First-principles data

Crystal & Space group & Functional & Distance to the next valence band of its spin [eV] & Distance to the valence top of the other spin [eV] \\
\hline
K2CeBiS4 & P2/m & r2SCAN+rVV10 & 1.78 & 1.79 \\